First-principles data

According to r²SCAN + T-matrix and Boltzmann transport, interstitial As in beta-Si3N4 in P63/m (charge +2, 1 unpaired electron, no free-carrier scattering, 1e20 defects/cm³) (remark: this method missed its lab check on dopants that give free carriers; the defect's scattering is probably a little low; leaves out scattering by the defect's spin or reorientation; this method makes the pure crystal's conductivity far too high; rough, as an atom is too loosely held to be harmonic) has a κ_lat perpendicular to c at 300 K of 88.9 W/m·K and a κ_ph(300 K) along c of 192 W/m·K.

At the HSE06 (partly with r²SCAN force constants) + T-matrix and Boltzmann transport level, interstitial W in zinc-blende GaAs in F-43m (neutral, 1e20 defects/cm³) (remark: the same calculation in r2SCAN missed its lab check; from a small supercell, whose images affect the defect strongly) shows a phonon thermal conductivity at 300 K including only the defect's force-constant perturbation and not its mass of 23.1 W/m·K.

At the r²SCAN + T-matrix and Boltzmann transport level, Fe on In's site in ZnInGaO4 in R3m (ordered model, charge +2, 3 unpaired electrons, no free-carrier scattering, 1e20 defects/cm³, averaged over directions) (remark: this method missed its lab check on dopants that give free carriers; the defect's scattering is probably a little low; leaves out scattering by the defect's spin or reorientation; the change in the bonds probably reaches beyond the atoms calculated; the real, disordered material conducts heat much less well) shows a phonon thermal conductivity at 300 K with defect-induced force-constant changes but no mass difference of 20.5 W/m·K.

At the PBEsol (partly with r²SCAN force constants) + T-matrix and Boltzmann transport level, a Mn atom occupying an Al lattice site in AlN (charge state -1, 5 unpaired electrons, free-carrier scattering neglected, defect concentration 1 × 10²⁰ cm⁻³, directionally averaged) (remark: the same calculation in r2SCAN missed its lab check on dopants that give free carriers; leaves out scattering by the defect's spin or reorientation) shows a LTC at 300 K with the defect modelled solely by its mass difference ΔM of 211 W/m·K.

According to HSE06 (partly with r²SCAN force constants) + T-matrix and Boltzmann transport, a Zn atom occupying a Si lattice site in 4H-SiC in P6₃mc (4H polytype, Si(h) site, q = -2, no phonon-carrier scattering, defect concentration 1×10²⁰ cm⁻³, directionally averaged) (remark: the same calculation in r2SCAN missed its lab check on dopants that give free carriers; the defect's scattering is probably a little low; from a small supercell, whose images affect the defect strongly) has a κ_L (300 K, boundary MFP 20 nm) of 25.8 W/m·K, a κ_L (300 K, boundary MFP 100 nm) of 55.4 W/m·K and a κ_L (300 K, boundary MFP 1000 nm) of 99.5 W/m·K.

According to PBEsol (partly with r²SCAN force constants) + T-matrix and Boltzmann transport, In on Be's site in wurtzite BeO in P63mc (charge +1, no free-carrier scattering, 1e20 defects/cm³) (remark: the same calculation in r2SCAN missed its lab check on dopants that give free carriers; the defect's scattering is probably a little low; from a small supercell, whose images affect the defect strongly) has a κ_lat perpendicular to c at 300 K of 152 W/m·K and a κ_ph(300 K) along c of 163 W/m·K.

According to r²SCAN + T-matrix and Boltzmann transport, substitutional P in Ge (defects of charge +1 at 1 × 10²⁰ cm⁻³, no scattering by free electrons or holes) (remark: this method missed its lab check on dopants that give free carriers) has a LTC at 300 K with the defect modelled solely by its mass difference ΔM of 55.2 W/m·K and a phonon thermal conductivity at 300 K with defect-induced force-constant changes but no mass difference of 56.7 W/m·K.

According to r²SCAN + T-matrix and Boltzmann transport, a S atom occupying a N lattice site in c-BN (defect charge +1, carrier-phonon scattering not included) (remark: this method missed its lab check on dopants that give free carriers; the defect's scattering is probably a little low) has a lattice heat conductivity for 1 × 10¹⁷ defects per cubic centimetre at 300 K of 814 W/m·K, a lattice component of the thermal conductivity at 300 K with 1 × 10¹⁸ defects per cm³ of 805 W/m·K, a phonon thermal conductivity at 300 K and a defect density of 1 × 10¹⁹ cm⁻³ of 743 W/m·K, a lattice thermal conductivity κ_L (300 K, 1e20 defects/cm³) of 516 W/m·K and a κ_L at 300 K with 1 × 10²¹ defects/cm³ of 248 W/m·K.

According to HSE06 (partly with r²SCAN force constants) + T-matrix and Boltzmann transport, a Sn atom occupying a P lattice site in cubic AlP (defects of charge -1 at 1 × 10²⁰ cm⁻³, no scattering by free electrons or holes) (remark: the same calculation in r2SCAN missed its lab check on dopants that give free carriers; the defect's scattering is probably a little low) has a phonon thermal conductivity at 300 K with defect-induced force-constant changes but no mass difference of 73.8 W/m·K.

According to r²SCAN + T-matrix and Boltzmann transport, a Re atom occupying an Al lattice site in α-Al₂O₃ (charge state +1, 3 unpaired electrons, free-carrier scattering neglected, defect concentration 1 × 10²⁰ cm⁻³, directionally averaged) (remark: this method missed its lab check on dopants that give free carriers; the defect's scattering is probably a little low; leaves out scattering by the defect's spin or reorientation; may not be converged in the phonon mesh) has a phonon thermal conductivity at 300 K with defect-induced force-constant changes but no mass difference of 35.8 W/m·K.

According to r²SCAN + T-matrix and Boltzmann transport, a P atom occupying an O lattice site in beta-Ga₂O₃ (threefold-coordinated O site with two tetrahedral Ga neighbors, -1 charge state, P displaced off-site, free-carrier scattering neglected, defect concentration 1×10²⁰ cm⁻³, directionally averaged) (remark: this method missed its lab check on dopants that give free carriers; the defect's scattering is probably a little low) has a phonon thermal conductivity at 300 K with defect-induced force-constant changes but no mass difference of 14.3 W/m·K.

According to PBEsol (partly with r²SCAN force constants) + T-matrix and Boltzmann transport, Mn on Mg's site in MgO in Fm-3m (neutral, 5 unpaired electrons, 1e20 defects/cm³) (remark: the same calculation in r2SCAN missed its lab check; leaves out scattering by the defect's spin or reorientation) has a κ_L (300 K, boundary MFP 20 nm) of 18.3 W/m·K, a κ_L (300 K, boundary MFP 100 nm) of 28.8 W/m·K and a κ_L (300 K, boundary MFP 1000 nm) of 38.0 W/m·K.